rev-vdW-DF2//r2SCAN+rVV10 run on bare (111) face of copper, inhibitor layer of trimethylamine (bound by NMe3 → C3H8N* + ½ H2), 1.48 nm² cell (remark: r2SCAN+rVV10 missed its lab check on layers' densities and losses; this layer may not form) finished: reaction energy per newly adsorbed molecule as the surface density rises from 0 to 0.7 molecules/nm² = 0.21 eV, reaction energy per newly adsorbed molecule as the surface density rises from 0.7 to 1.3 molecules/nm² = 0.31 eV, reaction energy per newly adsorbed molecule as the surface density rises from 1.3 to 2 molecules/nm² = 0.29 eV
optB88-vdW//r2SCAN+rVV10 run on a-Ta2O5 with an OH site density of 4.7 sites/nm², inhibitor layer of butanethiol (bound by BuSH + OH* → C4H9S* + H2O), 1.27 nm² cell (remark: r2SCAN+rVV10 missed its lab check on layers' densities and losses; one patch of a glass that a learned potential made; the slab has a lower form) finished: reaction energy per newly adsorbed molecule as the surface density rises from 0 to 0.8 molecules/nm² = -0.34 eV, reaction energy per newly adsorbed molecule as the surface density rises from 0.8 to 1.6 molecules/nm² = -0.19 eV, reaction energy per newly adsorbed molecule as the surface density rises from 1.6 to 2.4 molecules/nm² = -0.02 eV